First-principles data

* Al4NPAs2 in Pmm2, No. 25: revTPSS (remark: doubtful: it includes the strain energy of another functional's geometry) formation energy -0.54 eV/atom
* Ta2Ru3Al in P4/mmm, No. 123: AM05 (remark: doubtful: it includes the strain energy of another functional's geometry) formation energy -0.52 eV/atom